Relaxed structures from a DFT study of Ni on Si's site in Si2N2O (Cmc21)

They can include metastable forms, forms that only their symmetry keeps from distorting, and reference structures, such as a clean host or a free molecule. Many lattices were held, and may come from another functional. Learned potentials proposed many of the starting structures, and made any amorphous part.

A supercell with the defect (64 N, 1 Ni, 32 O and 63 Si atoms, charge +1, net moment 3 μB), relaxed in HSE06:
160
Lattice="4.4423 8.2515 -9.7118 -4.4423 -8.2515 -9.7118 -13.327 -2.7505 0" pbc="T T T"
N -1.947 -0.683 -18.67
Si -11.759 -3.576 -17.003
Si -10.45 -0.824 -17.001
Si -7.305 -0.845 -16.982
Si -1.578 -0.826 -16.997
O -8.877 -1.16 -16.774
O -13.331 -3.885 -16.749
N -11.378 -2.064 -16.254
N -6.377 -2.076 -16.239
N -2.496 -2.072 -16.244
N -6.942 0.661 -16.208
N -1.966 0.681 -16.242
Si -10.459 -4.678 -14.587
Si -7.317 -4.671 -14.564
Si -11.758 -1.907 -14.591
Si -6.009 -1.928 -14.563
Si -2.866 -1.922 -14.573
Si -10.454 0.831 -14.566
Si -1.581 0.833 -14.574
Si -7.318 0.815 -14.534
O -8.894 -4.348 -14.316
O -4.438 -1.605 -14.325
O -8.884 1.145 -14.299
O -0.004 1.149 -14.335
N -10.814 -6.207 -13.85
N -11.389 -3.425 -13.839
N -6.389 -3.432 -13.812
N -2.479 -3.423 -13.813
N -10.831 -0.681 -13.817
N -6.933 -0.691 -13.8
N -1.951 -0.675 -13.816
N -6.39 2.069 -13.808
N -2.502 2.075 -13.817
Si -10.447 -6.381 -12.195
Si -11.81 -3.525 -12.191
Si -7.288 -6.314 -12.13
Si -5.993 -3.574 -12.146
Si -2.855 -3.574 -12.145
Si -10.442 -0.825 -12.149
Si -7.301 -0.842 -12.127
Si -1.601 -0.821 -12.144
Si -6.022 1.92 -12.132
Si -2.88 1.928 -12.146
Si -1.57 4.662 -12.146
Si 1.575 4.668 -12.141
O -8.885 -6.574 -11.869
O -13.345 -3.892 -11.894
O -4.423 -3.897 -11.914
O -8.879 -1.166 -11.899
O -4.449 1.607 -11.9
O 0.002 4.345 -11.9
N -10.921 -4.85 -11.464
N -15.268 -7.567 -11.38
N -11.376 -7.58 -11.392
N -6.887 -4.823 -11.38
N -11.376 -2.072 -11.391
N -6.365 -2.073 -11.379
N -2.483 -2.075 -11.379
N -10.828 0.673 -11.384
N -6.939 0.674 -11.384
N -1.97 0.68 -11.386
N -6.397 3.428 -11.383
N -2.498 3.43 -11.384
N 1.948 6.174 -11.385
Si -16.193 -10.176 -9.713
Si -11.809 -7.495 -9.737
Si -14.929 -7.416 -9.707
Si -6.008 -7.431 -9.716
Ni -10.362 -4.578 -9.693
Si -7.199 -4.64 -9.7
Si -11.794 -1.87 -9.728
Si -5.963 -1.91 -9.712
Si -2.853 -1.907 -9.709
Si -10.447 0.828 -9.713
Si -7.304 0.816 -9.711
Si -1.599 0.839 -9.716
Si -6.019 3.576 -9.713
Si -2.88 3.577 -9.714
Si -1.558 6.303 -9.718
Si 1.582 6.322 -9.713
O -13.338 -7.087 -9.466
O -4.437 -7.106 -9.48
O -4.407 -1.514 -9.485
O -8.877 1.134 -9.464
O -0.029 1.211 -9.515
O -4.448 3.911 -9.476
O 0.005 6.644 -9.471
O -8.694 -4.139 -9.383
N -15.273 -8.927 -8.959
N -11.366 -8.946 -8.955
N -6.911 -6.177 -8.965
N -6.214 -3.44 -8.961
N -10.833 -0.685 -8.953
N -6.93 -0.697 -8.964
N -1.913 -0.676 -8.954
N -6.385 2.064 -8.962
N -2.521 2.069 -8.953
N -6.939 4.82 -8.959
N -1.947 4.812 -8.955
N 1.953 4.815 -8.957
N -10.883 -6.251 -8.915
N -11.496 -3.384 -8.918
N -2.509 -3.421 -8.947
Si -7.299 -6.318 -7.303
Si -5.969 -3.582 -7.272
Si -2.859 -3.576 -7.267
Si -10.453 -0.829 -7.276
Si -7.309 -0.846 -7.297
Si -1.589 -0.817 -7.273
Si -6.021 1.917 -7.291
Si -2.883 1.927 -7.278
Si -1.569 4.663 -7.282
Si 1.576 4.67 -7.285
Si -10.469 -6.344 -7.206
Si -11.789 -3.561 -7.223
O -8.892 -6.646 -7.115
O -13.347 -3.907 -6.998
O -4.413 -3.92 -6.959
O -8.884 -1.163 -7.049
O -4.452 1.602 -7.027
O 0.004 4.342 -7.047
N -15.241 -7.565 -6.532
N -10.854 -4.823 -6.519
N -6.932 -4.817 -6.538
N -11.378 -2.062 -6.503
N -6.377 -2.076 -6.532
N -2.503 -2.062 -6.524
N -10.826 0.679 -6.527
N -6.947 0.668 -6.548
N -1.953 0.69 -6.524
N -6.399 3.428 -6.538
N -2.504 3.434 -6.524
Si -7.312 -4.67 -4.867
Si -6.009 -1.93 -4.862
Si -2.872 -1.921 -4.851
Si -10.453 0.832 -4.856
Si -7.317 0.811 -4.884
Si -1.578 0.832 -4.85
Si -10.464 -4.668 -4.837
Si -11.758 -1.91 -4.832
O -8.888 -4.352 -4.635
O -4.443 -1.6 -4.601
O -8.879 1.147 -4.613
O -0.005 1.157 -4.605
N -11.385 -3.426 -4.092
N -6.392 -3.432 -4.103
N -2.494 -3.432 -4.101
N -10.828 -0.671 -4.09
N -6.939 -0.688 -4.11
N -1.948 -0.679 -4.1
N -2.507 2.071 -4.096
Si -11.759 -3.578 -2.42
Si -7.315 -0.853 -2.449
Si -10.459 -0.825 -2.42
Si -1.577 -0.832 -2.429
O -13.331 -3.892 -2.181
O -8.882 -1.141 -2.174
N -11.374 -2.07 -1.671
N -6.386 -2.075 -1.676
N -1.961 0.672 -1.671
